DFT results

Compound; System; Theory; Remark; Gain of s electrons in the atom's sphere (relative to the same atom without the defect)
amorphous In-Zn oxide (In:Zn = 1:5); "Zn atom (with a share of the trapped electrons; neighbours O at 1.91, 1.96 and 2.37 Å; nearest metal Zn at 2.43 Å; 1.7 Å from the defect) at an O vacancy (charge 0; the missing O was bonded to 4 Zn; nearest metals Zn at 1.6 Å, Zn at 1.7 Å, Zn at 1.8 Å, Zn at 2.5 Å and In at 3.0 Å)"; r²SCAN; "a learned potential made the glass; it may ionize in a larger cell"; 0.07
In-Ga-Zn oxide (amorphous, 3:2:1 metal atomic ratio); "In atom (with a share of the trapped electrons; neighbours O at 2.19, 2.20, 2.25, 2.33 and 2.50 Å; nearest metal In at 2.95 Å; 2.49 Å from the defect) at an O vacancy holding one H (charge -1; as H on metal; the missing O was bonded to 1 In, 1 Ga and 1 Zn; nearest metals In at 1.9 Å, Ga at 2.0 Å, Zn at 2.4 Å, In at 2.5 Å and Ga at 3.0 Å)"; r²SCAN; "a learned potential made the glass; it may ionize in a larger cell; metals trap two of the electrons, and in HSE06 such forms are almost never as stable as charge +1; includes a lasting rearrangement of the glass"; 0.08
amorphous In-Ga-Zn oxide (In:Ga:Zn = 1:4:1); "In atom (with a share of the trapped electrons; neighbours O at 2.08, 2.17 and 2.19 Å; nearest metal Ga at 2.67 Å; 1.57 Å from the defect) at an O vacancy (charge 0; the missing O was bonded to 1 In, 1 Ga and 1 Zn; nearest metals Ga at 1.5 Å, In at 1.6 Å, Zn at 2.2 Å, Ga at 3.3 Å and Ga at 3.6 Å)"; r²SCAN; a learned potential made the glass; 0.16
gallium zinc oxide (amorphous, 5 Ga per 1 Zn); "Ga atom (with a share of the trapped electrons; neighbours O at 1.97, 1.97, 2.04 and 2.08 Å; nearest metal Ga at 2.44 Å; 2.24 Å from the defect) at interstitial H (charge -1; as a hydroxyl; nearest metals Ga at 2.2 Å, Zn at 2.5 Å, Ga at 2.5 Å, Ga at 2.7 Å and Ga at 3.1 Å)"; r²SCAN; "a learned potential made the glass; metals trap two of the electrons; includes a lasting rearrangement of the glass"; 0.06
In-Ga-Zn oxide (amorphous, 1:3:6 metal atomic ratio); "Zn atom (with a share of the trapped electrons; neighbours O at 1.91, 1.96 and 2.48 Å; nearest metal Ga at 2.51 Å; 1.54 Å from the defect) at an O vacancy holding one H (charge -1; as H on metal; the missing O was bonded to 1 In, 1 Ga and 2 Zn; nearest metals Zn at 1.5 Å, Ga at 1.7 Å, Zn at 2.0 Å, In at 2.6 Å and Ga at 3.5 Å)"; r²SCAN; "a learned potential made the glass; metals trap two of the electrons, and in HSE06 such forms are almost never as stable as charge +1"; 0.08